Simulation summary

[HSE06] Cd2PoSe (I-42d): computed least direct gap = 0.61 eV, computed band gap with spin-orbit coupling = 0.08 eV, density = 6.36 g/cm³, energy above competing phases = 17 meV/atom
[HSE06] CuGePS (Pca21): computed least direct gap = 1.57 eV, computed band gap with spin-orbit coupling = 1.27 eV
[HSE06] Cd3O2S (Cc): computed least direct gap = 1.14 eV
[HSE06] RbLiIn2F6 (R3m): computed least direct gap = 4.70 eV, computed band gap with spin-orbit coupling = 4.41 eV